Computed values

Formula & Symmetry & Case & Method & Remark & Substitution energy [eV] \\
\hline
NiAs-type PtSn & - & Ag incorporated on the Sn sublattice (Ag_Sn), 1 out of 16 & WC & doubtful: it includes the strain energy of another functional's geometry & 1.36 \\
In4GaAl2N7 & Cm & Sn substituting for In (site 1 of 4), 1 in 8 & HSE06 & doubtful: it includes the strain energy of another functional's geometry & 1.11 \\